{"compound": "Mo₄TaSi₃", "space_group": "C2/c, No. 15", "system": "neutral tantalum vacancy (VTa), supercell size: 32 atoms, reference: pure elements", "method": "optB88-vdW", "remark": "doubtful: it includes the strain energy of another functional's geometry", "defect formation energy [eV]": 0.85}
{"compound": "MgV3O4F4", "space_group": "Pm", "system": "neutral O vacancy (site 1 of 4), 24-atom cell, from the pure elements", "method": "GGA-PBEsol", "defect formation energy [eV]": 5.90}
{"compound": "BaAgHgGa3", "space_group": "P63/mmc", "method": "HSE", "formation enthalpy [eV per atom]": -0.27}
{"compound": "ordered CdS₀.₇₅Te₀.₂₅(010)", "space_group": "Cm, No. 8", "system": "10.6 Å slab", "method": "GGA-PBEsol", "conduction band minimum below the vacuum level [eV]": 4.23}
{"compound": "RhMn₄Ta", "space_group": "F4̄3m, No. 216", "method": "r²SCAN", "remark": "doubtful: the average over energy may be far from the value at the Fermi level itself, and can even change the other way", "density of electronic states g(E) within roughly 0.4 eV on either side of the Fermi level [states/eV per atom]": 1.214}
{"compound": "IrCo₃Cr₄C₂", "space_group": "Cm, No. 8", "method": "r²SCAN", "remark": "doubtful: it includes the strain energy of another functional's geometry", "excess enthalpy over a mechanical mixture of R3̄m Cr₂Ir₂C and R3̄m Cr₂Co₂C [meV/atom]": 10.69}
{"compound": "Sn₂AgPd(101̄0)", "space_group": "P3̄m1, No. 164", "system": "10.8 Å slab", "method": "GGA-PBEsol", "density of electronic states g(E) within roughly 0.2 eV on either side of the Fermi level [states/eV per atom]": 0.537}
{"compound": "AlPS₄", "space_group": "C2/m, No. 12", "system": "isolated sheet, 1 monolayer", "method": "HSE06+D3", "cleaving energy [J/m2]": 0.21}
{"compound": "PdRb₂I₂Br₄", "space_group": "I4/mmm, No. 139", "system": "bromine-site chlorine (ClBr), on 1 of 16 sublattice sites", "method": "r²SCAN", "lattice parameter along the a axis [Å]": 8.389, "unit-cell edge length c [Å]": 8.909, "average distance from the dopant atom to the nearest neighboring atom [Å]": 2.338, "relative variation of the volume per atom [%]": -0.559}
{"compound": "Bi₂Mg₃(0001)", "space_group": "R3̄c, No. 167", "system": "14.3 Å slab", "method": "r²SCAN", "mean nearest-neighbor separation [Å]": 2.879, "separation of the film's two opposite outermost atomic planes [Å]": 14.48, "min. internuclear distance [Å]": 2.782}
{"compound": "AgZnMgF₅", "space_group": "Cmc2₁, No. 36", "method": "HSE", "theoretical density [g/cm3]": 4.659, "mean nearest-neighbor separation [Å]": 2.053, "lattice parameter along the a axis [Å]": 3.918, "b [Å]": 10.48, "unit-cell edge length c [Å]": 10.16, "mean nearest-neighbour (NN) distance of magnesium for a coordination number of 6 [Å]": 2.008}
{"compound": "EuAu2Ge2", "space_group": "I4/mmm", "method": "GGA-PBEsol", "remark": "doubtful", "density of electronic states g(E) within roughly 0.2 eV on either side of the Fermi level [states/eV per atom]": 1.129}
{"compound": "alpha-CaF₂(311)", "system": "21.2 Å slab", "method": "HSE", "E_vac − E_VBM [eV]": 8.80, "measured": "CaF2 (Fm-3m): ionisation energy 11.96 eV (printed as work function, Fermi energy plus half the gap)"}
{"compound": "Tl2O", "space_group": "R-3m", "system": "neutral Tl vacancy (site 1 of 2), 24-atom cell, O-rich", "method": "HSE", "remark": "doubtful: it includes the strain energy of another functional's geometry", "defect formation energy [eV]": 0.51}
{"compound": "Sc2Se3", "system": "Pb substituting for Sc in a sheet, 1 in 14", "method": "HSE", "theoretical widest band gap in the vicinity of the Fermi level [eV]": 1.234, "theoretical E_LUMO − E_HOMO [eV]": 0.725, "total magnetic moment per cell [μ_B]": 1, "largest atomic spin magnetic moment [μ_B]": 0.159}
{"compound": "OsRb₂O₄", "space_group": "I4̄2m, No. 121", "method": "GGA-PBEsol", "elastic constant C33 [GPa]": 19.50, "elastic constant C44 [GPa]": 2.18, "isotropic Poisson ratio (VRH)": 0.399, "longitudinal wave velocity of the polycrystalline aggregate [km/s]": 2.233, "transverse sound velocity vt of the polycrystalline aggregate [km/s]": 0.917, "Debye characteristic temperature from elastic data [K]": 106.3}
{"compound": "Tl₂BeGeTe₄", "space_group": "I4̄2m, No. 121", "method": "r²SCAN", "theoretical E_gap [eV]": 0.77}
{"compound": "Cu₄Ni₂Ca", "space_group": "I4/mmm, No. 139", "method": "GGA-PBEsol", "formation enthalpy [eV per atom]": -0.04}
{"compound": "Sn4Cd5PbSe2Te8", "space_group": "Amm2", "method": "r²SCAN", "remark": "doubtful: the cell and its end members may not have kept one structure", "excess enthalpy over a mechanical mixture of I4/mmm Sn₂Pb₃SeTe₄ and I4/mmm Sn₂Cd₃SeTe₄ [meV/atom]": 7.323}
{"compound": "Pd₃Au₄FeMn", "space_group": "Cm, No. 8", "method": "BLYP", "magnetic moment [Bohr magnetons per atom]": 0.86}
{"compound": "InAlS3", "space_group": "R3c", "method": "PET-OMat-S (machine-learned potential)", "cell volume per atom [Å³/atom]": 19.9}
{"compound": "Al₃Sc₂La(110)", "space_group": "P4/mmm, No. 123", "system": "7.3 Å slab", "method": "r²SCAN+SOC", "density of electronic states g(E) within roughly 0.2 eV on either side of the Fermi level [states/eV per atom]": 0.962}
{"compound": "Al₄Ca", "space_group": "I4/mmm, No. 139", "system": "calcium-site lanthanum (LaCa), on 1 of 9 sublattice sites", "method": "r²SCAN+SOC", "density of electronic states g(E) within roughly 0.4 eV on either side of the Fermi level [states/eV per atom]": 0.320}
{"compound": "ordered PtSe₁.₅Te₀.₅", "space_group": "Pm, No. 6", "system": "isolated sheet, 1 monolayer", "method": "LDA", "remark": "doubtful", "conduction band minimum below the vacuum level [eV]": 4.35}
{"compound": "FeZr₃(110)", "space_group": "P4/mmm, No. 123", "system": "4.5 Å slab", "method": "GGA-PBEsol", "remark": "doubtful", "magnetic moment [Bohr magnetons per atom]": 0.06}
{"compound": "Co2AlGe", "space_group": "P4/mmm", "system": "neutral Al vacancy, 32-atom cell, from the pure elements", "method": "LDA", "remark": "doubtful: it includes the strain energy of another functional's geometry", "defect formation energy [eV]": 2.01}
{"compound": "NiLaSiN(100)", "space_group": "P4/nmm, No. 129", "system": "3.8 Å slab", "method": "LDA", "remark": "doubtful: it includes the strain energy of another functional's geometry", "surface energy [J/m2]": 1.59}
{"compound": "PuSrO₄(112̄0)", "space_group": "R3̄m, No. 166", "system": "3.9 Å slab", "method": "r²SCAN", "conduction band minimum below the vacuum level [eV]": 3.37}
{"compound": "SnPbPo₂(112̄0)", "space_group": "R3̄m, No. 166", "system": "9.2 Å slab", "method": "GGA-PBEsol", "E_vac − E_VBM [eV]": 4.37}
{"compound": "Ta₂ZrN(100)", "space_group": "P4/nmm, No. 129", "system": "9.9 Å slab", "method": "r²SCAN", "mean nearest-neighbor separation [Å]": 2.282, "separation of the film's two opposite outermost atomic planes [Å]": 8.256, "min. internuclear distance [Å]": 1.956}
{"compound": "Sn₂LaBa₃O₉", "space_group": "P3̄m1, No. 164", "system": "tin-site indium (InSn), on 1 of 4 sublattice sites", "method": "HSE", "substitution energy E_sub [eV]": 2.96}
{"compound": "La5Nb2O12", "space_group": "C2/m", "method": "GGA-PBEsol", "cell volume per atom [Å³/atom]": 15.2}